DFT results

Q: What does RPBE//rev-vdW-DF2 give for the reaction RhF6* + Al* → RhF5* + AlF* on the Rh(111) surface (remark: the barrier may be too low, as DFT didn't follow the whole path; a lower minimum lies just before the saddle)?
A: The activation energy relative to the separately adsorbed reactants is 0.41 eV.

Q: What does optB88-vdW//rev-vdW-DF2 give for c-[C(CH)CHCHCHCH]* + O* → c-[C(C)CHCHCHCH]* + OH* on Ir(211) (remark: the same calculation in rev-vdW-DF2 missed its lab check)?
A: The activation energy relative to the separately adsorbed reactants is 1.49 eV.

Q: What does r²SCAN+rVV10//rev-vdW-DF2 give for the reaction cod* + O* → cyclo[CH2CH2CHCHCH2CHCHCH]* + OH* on Cu(111) (cod: 1,5-cyclooctadiene) (remark: the same calculation in rev-vdW-DF2 missed its lab check)?
A: The activation energy relative to the separately adsorbed reactants is 0.57 eV.

Task: estimate the optB88-vdW//rev-vdW-DF2 result for the reaction dmap* + O* → CH3N(CH2)CH2CH(CH3)O* + OH* on Ni(111) (dmap: 1-dimethylamino-2-propoxide) (remark: the same calculation in rev-vdW-DF2 missed its lab check).
Answer: activation energy relative to the separately adsorbed reactants 1.55 eV